Within HISS, the (11-20) facet of ordered In0.5Ga0.5P0.75As0.25 (P3m1) (6.0 Å thin film) is found to have an ionization energy of 6.08 eV.
Within r2SCAN+rVV10, the (100) facet of trirutile LiNbWO6 (4.7 Å thin film) is found to have an ionization energy of 8.11 eV.
Within r2SCAN+D3(BJ), a two-dimensional crystal of Ti2Sn3S4Se6 (Cm) (2L) (remark: doubtful) is found to have an ionization energy of 6.12 eV.
The (110) surface of ZrNbO4 (I41md) (4.8 Å film) was studied in hybrid DFT (HSE06), where its ionization energy equals 4.58 eV.